Simulation summary

Crystal, Symmetry, System, Theory, Remark, Smallest-magnitude principal value of A(¹⁸³W) [MHz], ¹⁸³W hyperfine tensor principal value of intermediate magnitude [MHz], ¹⁸³W hyperfine coupling Azz (principal component with the largest absolute value) [MHz]
HfZrO4 (hafnium zirconate), "Pc, #7", "(W_{Hf} + H_{i}) complex, polar orthorhombic phase, Hf and Zr in alternate (001) planes, charge +1, spin 1, about C1 symmetry, nucleus: W with 7 O at 2.03 to 2.21 Å and 1 H at 2.41 Å, part of the defect and with the most spin", HSE06, "transition-metal guests' couplings missed their lab check; much of the isotropic part may be the PAW potential's error; the PAW potential made test molecules' isotropic parts too large; the orbital term is left out, and may be large; the isotropic part lacks core polarization; in a test radical the isotropic part was over 25% off the all-electron value", -166, -193, -197